DFT results

[HSE06 + spin-orbit coupling] Sb_Si defect at film site 9 of Si/a-Ti0.50Si0.50 interface sample 1 (coordination environment: 6 Ti, 3 Si): segregation energy with respect to a bulk site = -0.15 eV, change in electron Schottky barrier height = -0.046 eV
[the mean of r2SCAN and BEEF-vdW] O/Nb/Rh/Nb(110) at -2% strain: energy of adsorption of oxygen at 1/4 ML surface coverage = -5.04 eV, O adsorption energy (θ = 1/4 → 1/2 ML) = -4.64 eV, E_ads(O) from 1/2 to 1 ML = -3.96 eV, work function shift at 1/4 ML coverage = -0.20 eV, surface-normal vibrational wavenumber of O at 1/4 ML = 481 cm⁻¹, energy of surface–subsurface layer interchange in the presence of chemisorbed O = 1.1 eV atom⁻¹